Calculated properties

monoclinic La6As2SbBiP2 (space group C2/m, monoclinic); MACE-MPA-0 (machine-learned potential); aggregate shear-wave velocity VS 2.502 km/s; θD from the mean sound velocity 262.1 K